Simulation summary

PBE+D3(BJ) predicts that trigonal Zn$_{2}$SbBr (space group P3m1) has a density of 4.799 g/cm³, a mean distance to the nearest neighbour of 2.604 Å, a lattice constant a of 4.399 Å, a lattice constant c of 6.864 Å and a mean distance from the Sb site to its 4 nearest neighbours of 2.555 Å.